Computed values

At the r2SCAN+D3(BJ)-ATM level, cesium magnesium fluoride (CsMgF3) (Pm-3m, #221) (relaxed from P4/mbm) shows a formation energy per atom of -3.49 eV atom⁻¹. According to r2SCAN meta-GGA, Li3ClI2 (Imm2) has a formation energy per atom of -1.69 eV atom⁻¹. At the PET-OMat-S (machine-learned potential) level, Ga2Ni3Sc (P63/mmc, #194) shows a formation energy per atom of -0.54 eV atom⁻¹. At the r2SCAN meta-GGA level, AsMgPPd5Y (P4mm, #99) shows a formation energy per atom of -0.84 eV atom⁻¹. At the DFT (PBEsol) level, CoRh7 (Fm-3m, #225) (remark: not the ground state) shows a formation energy per atom of 0.04 eV atom⁻¹. According to DFT (PBEsol), TiCo4Al3 (I4/mmm) has a formation energy per atom of -0.63 eV atom⁻¹. According to LAK, hafnium monosilicide (HfSi) (Cmmm, #65) has a formation energy per atom of -0.33 eV atom⁻¹. Experimentally, HfSi (Pnma) has a formation enthalpy of -142.26 kJ/mol. According to RPA@r2SCAN, rubidium tellurate (Rb2TeO4) (I4/mmm, #139) (remark: doubtful: it includes the strain energy of another functional's geometry) has a formation energy per atom of -1.54 eV atom⁻¹. At the r2SCAN meta-GGA level, Na2AlGaTe4 (Pc) shows a formation energy per atom of -0.78 eV atom⁻¹. According to SCAN, Sr2GeO4 (Ama2) (remark: doubtful: it includes the strain energy of another functional's geometry) has a formation energy per atom of -2.72 eV atom⁻¹. At the DFT (PBEsol) level, C3Ga3Lu (Cc, #9) shows a formation energy per atom of 0.29 eV atom⁻¹. At the BEEF-vdW level, Co5Ge4Ni (Pm, #6) (remark: doubtful: it includes the strain energy of another functional's geometry) shows a formation energy per atom of -0.06 eV atom⁻¹. At the HSE06 hybrid DFT level, AlGaIn3N5 (R3m, #160) shows a formation energy per atom of -0.26 eV atom⁻¹. At the MACE-MPA-0 (machine-learned potential) level, Fe5Mn2Pd (Imm2, #44) (remark: not the ground state) shows a formation energy per atom of 0.11 eV atom⁻¹. According to r2SCAN meta-GGA, AgHfPt6 (Amm2, #38) has a formation energy per atom of -0.60 eV atom⁻¹. At the DFT-LDA level, O6PdSr2Zr (Fm-3m, #225) shows a formation energy per atom of -2.75 eV atom⁻¹.